Computed values

When GaAlAsSb in R3m is calculated with hybrid DFT (HSE06), the calculated band gap is 0.4 eV.